Simulation summary

Formula & System & Theory & Remark & Result \\
\hline
β-Si3N4(0001) with 6.0 NH2 and 6.0 NH per nm² & band of the scissor of NH2 bonded to Hf and Si (2 modes per cell) at the reacting site after the step N-H* + N-Hf(NH2)3* → (N)2Hf(NH2)2* + NH3 (earlier: HfCl4 binds at N-H and loses Cl as HCl, then NH3 replaces the grafted group's Cl with NH2, releasing HCl (three times)), 1.5 nm² cell & PBEsol & not checked against measurements; the product may have lower forms; rough, from few k-points & infrared intensity per cell, sum of the two in-plane polarizations 23 km/mol \\
otherwise H-covered Si(001)-2×1 & band of the Si-H stretch of SiH bonded to three Si (one mode per cell) at the reacting site after the step BH3(g) → BH2* + H* (at neighbouring atoms of two dimers in one row (bare Si and bare Si)), 2.4 nm² cell & r²SCAN+rVV10 & not checked against measurements; the product may have lower forms & IR intensity per cell with the field normal to the surface 11 km/mol \\
AlN(10-10), with one NH2 on each top Al and one H on each top N & band of the symmetric N-H stretch of NH2 bonded to Hf (2 modes per cell) at the reacting site after the step N-H* + N-Hf(NH2)3* → (N)2Hf(NH2)2* + NH3 (earlier: HfCl4 binds at N-H and loses Cl as HCl, then NH3 replaces the grafted group's Cl with NH2, releasing HCl (three times)), 0.9 nm² cell & PBEsol & not checked against measurements; the product may have lower forms; rough, from few k-points & infrared intensity per cell, sum of the two in-plane polarizations 82 km/mol \\
hydroxylated monoclinic ZrO2(-111), with 4.5 bridging OH per nm² & band of the torsion of OH bonded to Zr (mixed with the bend of OH bonded to Hf and Zr; one mode per cell) at the reacting site after the step O-HfCl3* + H2O → O-HfCl2(OH)* + HCl (earlier: HfCl4 binds at O-H and loses Cl as HCl), 1.3 nm² cell & PBEsol & not checked against measurements; the product may have lower forms & IR intensity per cell with the field normal to the surface 0.2 km/mol \\
SiO2(101) (α-cristobalite, 4.9 single silanols/nm²) & band of the antisymmetric N-C stretch of CH3 bonded to N (mixed with the rock of CH3 bonded to N; 3 modes per cell) at the reacting site before the step O-Mo(NMe2)3* → O-MoH(NMe2)2* + MeN=CH2 (earlier: Mo(NMe2)4 binds at O-H and loses NMe2 as HNMe2), cell area 1.6 nm² & PBEsol & not checked against measurements; rough, from few k-points & infrared intensity per cell, sum of the two in-plane polarizations 75 km/mol \\
clean Ru(0001) & band of the C-H stretch of CH2 bonded to three Ru (the lower in wavenumber of 2 such; one mode per cell) at the reacting site after the step Me* → CH2* + H* (earlier: Me is adsorbed alone), cell area 1.0 nm² & r²SCAN+rVV10 & not checked against measurements; the product may have lower forms & IR intensity per cell with the field normal to the surface 0.0 km/mol \\
β-Ga2O3(010) with no adsorbed species & band of the symmetric C-H stretch of CH3 bonded to Si (3 modes per cell) at the reacting site after the step SiMe3(NMe2) → SiMe3* + NMe2*, cell area 1.4 nm² & r²SCAN+rVV10 & not checked against measurements; the product may have lower forms & IR intensity per cell with the field normal to the surface 2.2 km/mol \\
clean Mo(110) & band of the bend of CH bonded to two C and two Mo (mixed with the C-C stretch of CH bonded to two C and two Mo; the 5th highest in wavenumber of 7 such; 2 modes per cell) at the reacting site after the step RuCp2 → Ru(C5H5)* + C5H5*, cell area 1.1 nm² & PBEsol & not checked against measurements; the product may have lower forms & IR intensity per cell with the field normal to the surface 0.4 km/mol \\
hydroxyl-terminated monoclinic HfO2(-111) with 2.3 terminal and 2.3 bridged OH per nm² & band of the bend of OH bonded to Hf (one mode per cell) at the reacting site before the step O-H* + O-MoO2Cl* → (O)2MoO2* + HCl (earlier: MoO2Cl2 binds at O-H and loses Cl as HCl), cell area 1.3 nm² & r²SCAN+rVV10 & not checked against measurements; other bonds also changed, which the equation doesn't show & IR intensity per cell with the field normal to the surface 19 km/mol \\
a-InGaZnO4 terminated by OH at an areal density of 6.9 nm⁻² & band of the bend of OH bonded to Hf and In (the lower in wavenumber of 2 such; one mode per cell) at the reacting site before the step O-H* + O-HfCl3* → (O)2HfCl2* + HCl (earlier: HfCl4 binds at O-H and loses Cl as HCl), cell area 1.2 nm² & rev-vdW-DF2 & not checked against measurements; one small patch, and a learned potential made the glass & IR intensity per cell with the field normal to the surface 48 km/mol \\
surface-hydroxylated α-Al2O3(1-102) with both non-bridging (4.1 nm⁻²) and bridging (4.1 nm⁻²) OH & band of the O-H stretch of hydrogen-bonded OH bonded to three Al (the higher in wavenumber of 2 such; one mode per cell) at the reacting site after the step O-H* + HfCl4 → O-HfCl3* + HCl, cell area 1.2 nm² & rev-vdW-DF2 & not checked against measurements; the product may have lower forms & IR intensity per cell with the field normal to the surface 99 km/mol \\
clean Ir(111) & band of the rock of CH3 bonded to Si (mixed with the antisymmetric Si-C stretch of CH3 bonded to Si; the 2nd highest in wavenumber of 3 such; 2 modes per cell) at the reacting site before the step Cl* + SiMe3* → SiMe3Cl (earlier: SiMe3Cl dissociates at its bond to Cl), cell area 1.0 nm² & PBEsol & not checked against measurements & IR intensity per cell with the field normal to the surface 0.0 km/mol \\
bare GaN(10-10) & band of the Hf-N stretch of N bonded to two C and Hf (mixed with the rock of CH3 bonded to N; one mode per cell) at the reacting site after the step Hf(NMe2)4 → Hf(NMe2)3* + NMe2*, 1.0 nm² cell & PBEsol & not checked against measurements; the product may have lower forms & IR intensity per cell with the field normal to the surface 16 km/mol \\
Si0.5Ge0.5(100) decorated with OH on each dimer's Si atom and H on its Ge atom, zigzag along the row & band of the symmetric Si-C stretch of CH3 bonded to Si (mixed with the symmetric Si-O stretch of O bonded to two Si; the higher in wavenumber of 2 such; one mode per cell) at the reacting site after the step O-H* + SiMe3(NMe2) → O-SiMe3* + HNMe2, cell area 1.2 nm² & rev-vdW-DF2 & not checked against measurements; one random arrangement of the alloy; the product may have lower forms & IR intensity per cell with the field normal to the surface 0.1 km/mol \\
4H-SiC(0001), with one OH on each top Si atom & band of the Si-O stretch of OH bonded to Si (the lower in wavenumber of 2 such; 10 modes per cell) at the reacting site before the step O-H* + HfCl4 → O-HfCl3* + HCl, 1.0 nm² cell & rev-vdW-DF2 & not checked against measurements; an idealized termination & IR intensity per cell with the field normal to the surface 0.6 km/mol \\
hydroxylated h-La2O3(0001) slab carrying 10.0 OH groups per nm² & band of the O-H stretch of OH bonded to three La (the higher in wavenumber of 2 such; one mode per cell) at the reacting site before the step O-H* + O-HfCl3* → (O)2HfCl2* + HCl (earlier: HfCl4 binds at O-H and loses Cl as HCl), cell area 1.2 nm² & PBEsol & not checked against measurements; one of several forms of this termination & IR intensity per cell with the field normal to the surface 12 km/mol \\